Computed values

r2SCAN+rVV10 predicts that the band of the rock of CH3 bonded to N (mixed with the rock of CH3 bonded to C; N-C stretch of CH2 bonded to C and N; the higher in wavenumber of 2 such; 6 modes per cell) at the reacting site after the step Hf(NEtMe)4 → Hf(NEtMe)3* + NEtMe* on bare Ge(100), with buckled dimers (p(2×2)) (1.3 nm² cell) (remark: the product may have lower forms) has a lowest harmonic frequency in the band of 1139 cm⁻¹, a max. harmonic freq. in the band of 1232 cm⁻¹, a harmonic vibrational frequency for an electric field normal to the surface of 1224 cm⁻¹ and a harmonic frequency ω as probed by a surface-parallel IR field of 1161 cm⁻¹.
ωB97X-D3(BJ) predicts that the gas-phase proton-transfer reaction Mo(OH)$_3$Cl + H$_2$O → Mo(OH)$_4$ + HCl has a length of the reacting Mo–Cl bond in the first reactant of 2.29 Å, a Mayer's bond order for the reacting molybdenum-chlorine bond in the first-listed reactant of 1.02, a q(Mo) (Hirshfeld, reactant 1) of 0.83 e, a length of the reacting H–O bond in the second reactant of 0.96 Å and a Mayer bond order in reactant 2 of the H–O bond involved in the reaction of 1.00.
TASK predicts that V_O near the a-ZrO$_2$/a-Al$_2$O$_3$ interface (in the amorphous Al$_2$O$_3$, 0.1 Å away from interface 1) (remark: one site in one model; shallow levels aren't counted; includes a wider rearrangement of the stack; a lower structure may be missing) has an equilibrium trap charge state with E$_F$ at E$_v$ of a-ZrO$_2$ of 2 e and a q(E$_F$ = E$_{CBM}$), a-ZrO$_2$ of -1 e.
r2SCAN gives an In atom (with a share of the trapped electrons; neighbours O at 2.15, 2.20, 2.21 and 2.29 Å; nearest metal In at 2.78 Å; 3.07 Å from the defect) at interstitial H (charge -1; as a hydroxyl; nearest metals In at 2.5 Å, In at 2.6 Å, In at 2.7 Å, In at 2.9 Å and In at 3.0 Å) in In$_2$O$_3$ with an amorphous structure (remark: a learned potential made the glass; it may ionize in a larger cell; metals trap two of the electrons, and in HSE06 such forms are almost never as stable as charge +1) a change in s-orbital occupation in the atomic sphere relative to the same atom in the defect-free structure of 0.16.
HSE06 ΔSCF on r2SCAN geometries gives an O atom (of a hydroxyl; neighbours Zn at 2.02 Å (which has 4 O), In at 2.12 Å (5 O), In at 2.37 Å (6 O); H at 0.972 Å; 0.97 Å from the defect) at two interstitial H from a split H2 (charge 0; as one H on metal and a hydroxyl; the metals nearest to either H are Zn at 1.7 Å, Zn at 1.8 Å, In at 2.7 Å, Zn at 2.7 Å and Zn at 2.7 Å) in amorphous In-Ga-Zn-O (In:Ga:Zn = 5:1:6) (remark: a learned potential made the glass) an E$_B$(O 1s) − ⟨E$_B$(O 1s, defect-free film)⟩ of 2.01 eV.
r2SCAN gives Hf$_{0.5}$Zr$_{0.5}$O$_2$:Sc (Pca2₁, 12.5% cation-site substitution, 3.12% of O sites vacant for charge balance) (in-plane cell vectors of the polar phase's (001) plane scaled by 0% biaxial strain, own orientation of lowest energy, one special quasi-random Hf$_{14}$Zr$_{14}$Sc$_4$O$_{62}$ cell) (remark: not checked against measurements) a relative energy with respect to the ferroelectric Pca2_1 film of 0.0 meV per formula unit.
HSE06 predicts that a Hf-for-Mg substitution (HfMg) in Al$_2$MgO$_4$ spinel [Fd$\bar{3}$m, no. 227] has a d$_{min}$(Hf–O), q = -1 of 1.98 Å and a displacement of Hf from the lattice site in charge state -1 of 0.21 Å.
r2SCAN on HSE06 geometries gives a F-for-O substitution neighboring a Ti-for-Hf substitution (FO–TiHf) in ferroelectric orthorhombic HfO$_2$ (charge +2, spin 1/2, on the O site with 3 Hf at a mean 2.10 Å, about C1 symmetry, nucleus: O with 3 Hf at 2.05 to 2.17 Å, 2.78 Å from the atom with the most spin) (remark: the electron may be partly the host's own; in a test radical the isotropic part was over 25% off the all-electron value) a ¹⁷O A$_{iso}$ of -6.05 MHz and an A$_{dip}$(¹⁷O) (A∥ = A$_{iso}$ + 2A_dip) of -6.01 MHz.
r2SCAN gives an O atom (bonded to 3 In and 1 Zn; 2.75 Å from the defect) at interstitial H (charge +1; as a hydroxyl; nearest metals Zn at 2.3 Å, In at 2.5 Å, In at 2.5 Å, In at 2.7 Å and In at 2.8 Å) in non-crystalline In-Zn oxide of metal composition In:Zn = 1:3 (remark: such values missed their lab check; a learned potential made the glass) a C_Q (e²qQ/h) of ¹⁷O of -1.90 MHz and an EFG asymmetry parameter η of 0.44.
r2SCAN+rVV10 predicts that layered hexagonal AlN alloyed with Mg and W (6.25% and 2.08% of the cation sublattice, respectively), flat layers imposed (zero stress, one Al$_{44}$Mg$_3$WN$_{48}$ special quasirandom structure (SQS)) has a N effective coordination number of 4.6 and a mean bond length of nitrogen atoms of 1.953 Å.
optB86b-vdW on r2SCAN geometries gives Ge migration by the vacancy mechanism in Mo3Si [Pm-3n] (on Mo's site, paired with a vacancy of Mo, rich limits set by the pure elements or spontaneous vacancies, ignoring other compounds) (remark: the same calculation in r2SCAN missed its lab check; an upper bound; diffusion in real samples may be far faster) an activation energy of diffusion with equilibrium vacancies, Mo-rich of 3.69 eV and an activation energy of diffusion with equilibrium vacancies, Si-rich of 3.29 eV.
r2SCAN predicts that B interstitial migration in Ta$_2$C [P$\bar{3}$m1, no. 164] (at the energy maximum along the 3D migration pathway, 6 Ta and 1 C around B, host C pushed off regular sites) (remark: rough, from a coarse k-mesh) has a relaxation volume ΔV$_{rel}$ of 10.1 Å³.